Simulation summary

We ran DFT-PBEsol on the (11-20) surface of CuGePSe (space group No. 160) (9.6 Å film) and found that its work function φ is 4.87 eV.
When the (110) surface of MnRuIrGe (space group No. 216) (8.5 Å film) is calculated with r²SCAN+rVV10, the work function φ is 4.81 eV.
We ran WC on the (0001) surface of Nb3W4 (space group R-3m) (12.9 Å film) and found that its work function φ is 3.20 eV.
We ran DFT (r2SCAN) on a (010) film of ScHfAu4 (about 9 Å thick ({100} on the underlying tetragonal axes)) and found that its work function φ is 4.09 eV.
When the (100) surface of InSn3Bi (space group P21/m) (7.7 Å film) is calculated with mBEEF, the work function φ is 3.94 eV.
We ran DFT-PBEsol on a (001) film of Ir6NiGa5 (about 13 Å thick ({110} on the underlying cubic axes), with In for the outermost Ga) and found that its work function φ is 4.71 eV.
When a thin film exposing the (110) face of HfTiCu (about 11 Å thick, with Pd for the outermost Cu) is calculated with DFT (r2SCAN) (remark: doubtful), the work function φ is 4.09 eV.
When the (100) surface of BaAu (space group No. 62) (4.1 Å film) is calculated with optB88-vdW, the work function φ is 2.23 eV.
We ran hybrid DFT (HSE06) on the (10-10) surface of Ni2Cu7 (space group No. 162) (3.7 Å film) (remark: doubtful) and found that its work function φ is 4.21 eV.
We ran DFT (r2SCAN) on the (111) surface of Fr2WBr6 (space group No. 225) (6.2 Å film) and found that its work function φ is 4.03 eV.
We ran DFT (r2SCAN) on the (100) surface of PdAg4Sn (space group No. 12) (8.6 Å film) (remark: doubtful) and found that its work function φ is 4.23 eV.
When the (10-10) surface of Zr3IrNi2Zn3 (space group No. 189) (12.2 Å film) is calculated with DFT-PBEsol, the work function φ is 3.90 eV.
We ran TM on the (101) surface of Pt3Ga (space group I4/mcm) (11.2 Å film) and found that its work function φ is 5.13 eV.
When the Au(Pt) defect in a sheet of PtPdTe3S (1 in 4) is calculated with rVV10 (remark: doubtful), the work function φ is 4.59 eV.
When the (100) surface of LaTiGe (space group No. 129) (4.1 Å film) is calculated with DFT-PBEsol, the work function φ is 2.88 eV.
When the (110) surface of ScNi5Al4 (space group No. 123) (4.1 Å film) is calculated with DFT-PBEsol, the work function φ is 4.37 eV.
We ran AM05 on the (11-20) surface of ZrMo2SiC4 (space group No. 156) (6.8 Å film) and found that its work function φ is 3.79 eV.
We ran r²SCAN+SOC on the (110) surface of Ir2ZnGa (space group No. 123) (6.4 Å film) and found that its work function φ is 4.94 eV.
When the (010) surface of Pd3Ge (space group No. 62) (3.9 Å film) is calculated with hybrid DFT (HSE06), the work function φ is 4.42 eV.
When the (010) surface of TaPd2 (space group No. 71) (9.6 Å film) is calculated with DFT (r2SCAN), the work function φ is 4.48 eV.
When the (110) surface of Ti8Ir2Ga (space group No. 12) (4.1 Å film) is calculated with DFT-PBEsol, the work function φ is 3.50 eV.
We ran hybrid DFT (HSE06) on the (101) surface of TaCo4Al5 (space group P4/mmm) (8.3 Å film) and found that its work function φ is 3.88 eV.
When the (010) surface of LaYPd2In4 (space group No. 38) (6.8 Å film) is calculated with DFT (r2SCAN), the work function φ is 3.84 eV.
We ran DFT-PBEsol on the (100) surface of PdNiGeSi (space group No. 31) (5.0 Å film) and found that its work function φ is 4.53 eV.
When a (110) film of MgTiZn2 (about 9 Å thick, with Ag for the outermost Mg) is calculated with DFT-PBEsol, the work function φ is 4.38 eV.
We ran DFT (r2SCAN) on the (10-10) surface of PdNi5 (space group No. 164) (6.6 Å film) and found that its work function φ is 4.68 eV.
When the (100) surface of Fe4CoPt3 (space group No. 139) (5.6 Å film) is calculated with HISS (remark: doubtful: the cells may be in different spin or electronic states, so their differences needn't come from the stated change), the work function φ is 4.59 eV.
We ran DFT (r2SCAN) on the (110) surface of Nb3W2Mo (space group No. 99) (4.5 Å film) and found that its work function φ is 4.45 eV.
We ran hybrid DFT (HSE06) on the (001) surface of AgInSn3 (space group No. 12) (17.4 Å film) and found that its work function φ is 4.09 eV.
We ran hybrid DFT (HSE06) on the (100) surface of La2Ni2Ga (space group Cmmm) (9.8 Å film) and found that its work function φ is 2.93 eV.
When the (100) surface of SrIr2Si2 (space group No. 129) (8.3 Å film) is calculated with DFT (r2SCAN), the work function φ is 3.71 eV.
When the (100) surface of Y2RhSn (space group P21/m) (17.4 Å film) is calculated with hybrid DFT (HSE06), the work function φ is 3.82 eV.